First-principles data

Compound & Space group & System & Method & Shortest O–Ge bond length, q = 0 [Å] & Shortest O–Ge bond length, q = -2 [Å] \\
\hline
Ge4Se3S & P-1 & O interstitial (O_i), ordered phase of the alloy & DFT-HSE06 & 1.73 & 1.92 \\